DFT results

Within HSE06 on r²SCAN+rVV10 geometries, monolayer SnTe in the SnS structure (at +4% strain along the zigzag axis with the other axis held, in a form with no polar shift, on the polar form's lattice) (remark: not checked against measurements) is found to have an energy relative to the polar form of 27.63 meV per 4-atom cell.
Within r²SCAN+rVV10, monolayer SnSe in the SnS structure (at +2% biaxial strain, in a form with the polar displacement turned along the zigzag axis, on the polar form's lattice) (remark: not checked against measurements) is found to have an energy relative to the polar form of 102.37 meV per 4-atom cell.
Within LDA, an SnS-type monolayer of GeS (at -4% biaxial strain, in a form with no polar shift, on the polar form's lattice) (remark: not checked against measurements) is found to have an energy relative to the polar form of 24.25 meV per 4-atom cell.
single-layer SnS with the SnS structure (at +2% strain along the zigzag axis with the other axis held, in a form with no polar shift, on the polar form's lattice) was studied in r2SCAN (remark: not checked against measurements), where its energy relative to the polar form equals 235.51 meV per 4-atom cell.
Within r2SCAN, an SnS-type monolayer of GeSe (at +4% biaxial strain, in a form with the cell's two metals shifted opposite ways, on the polar form's lattice) (remark: not checked against measurements) is found to have an energy relative to the polar form of 206.06 meV per 4-atom cell.